First-principles data

Task: estimate the r2SCAN ΔSCF on r2SCAN+rVV10 geometries result for a C atom (in C11H24HfN3; bonded to H, 2 C and Hf; one of 5 alike) of reacted HfCp(NMe2)3 (turned into C11H24HfN3 (with H from the slab, on Hf and O)) on surface-hydroxylated m-HfO2(001) (7.6 OH_br/nm²) (surface coverage 0.95 nm⁻²) (remark: its lab check passed, but had no case like this; other products may be lower).
Answer: EB(C 1s) (adsorbate-free surface E_vac = 0, calibrated to one experimental line) 290.03 eV

Q: What does PBEsol ΔSCF on r2SCAN+rVV10 geometries give for a C atom (in C2H6NZr; bonded to 3 H and N; one of 2 alike) of the adsorbed product of the step O-H* + (O)2Zr(NMe2)2* → (O)3Zr(NMe2)* + HNMe2 (earlier: Zr(NMe2)4 binds at O-H and loses NMe2 as HNMe2, then the grafted group loses NMe2 as HNMe2 to another O-H) on non-crystalline SiO2 carrying 4.1 OH per nm² of surface (surface coverage 0.69 nm⁻²) (remark: its lab check passed, but had no case like this; one small patch, and a learned potential made the glass; the surface is metastable, as it has a lower form; the product may have lower forms)?
A: The EB(C 1s) (adsorbate-free surface E_vac = 0, calibrated to one experimental line) is 291.43 eV.